DFT results

| compound | case | functional | remark | energy relative to the wurtzite phase [meV per formula unit] |
|---|---|---|---|---|
| layered hexagonal ZnO, held flat, with In substituted on 12.5% of cation sites and 6.25% of cation sites left vacant for charge compensation | zero pressure, one Zn39In6O48 SQS | HSE06 on r2SCAN+rVV10 geometries | not checked against measurements | 70.4 |
| layered hexagonal (held flat) AlN with In on 4.17% of the cation sites and La on 4.17% of the cation sites | stress-free, one quasi-random Al44In2La2N48 cell | r²SCAN | not checked against measurements | 283.3 |
| layered hexagonal phase of GaN containing magnesium at 16.7% and tantalum at 8.33% of the cation sites, constrained to stay flat | zero pressure, one Ga36Mg8Ta4N48 SQS | DFT-LDA | not checked against measurements | 306.8 |
| layered hexagonal (held flat) Al0.67Sc0.33N with Zn on 2.08% of the cation sites and Ti on 2.08% of the cation sites | stress-free, one quasi-random Al30Sc16TiZnN48 cell | r²SCAN | not checked against measurements | 74.4 |